First-principles data

crystal; space group; theory; elastic Debye temperature [K]
trigonal YInW2O8; No. 164; PBEsol; 192.3
Hf2Mo2CN2; Imm2; PBEsol; 496.4
orthorhombic Ga4CO4; No. 36; PBEsol; 472.2
CsNaZnS2; I-4m2; PBEsol; 227.4
Cu3NbS2Te2; Cmm2; r2SCAN; 251.3
monoclinic AgCuBi; No. 12; PBEsol; 159.8
PbGe3Si6; Imm2; PBEsol; 359.7
tetragonal TaZnAl2; No. 119; HSE06; 446.7